{"formula": "Na3SbAs2Cl2", "sg": "Fmm2", "case": "at 3 GPa", "xc": "PBE+D3(BJ)", "remark": "doubtful", "near-Fermi-level density of states (DOS, window half-width ≈ 0.2 eV) [states/eV per atom]": 0.372}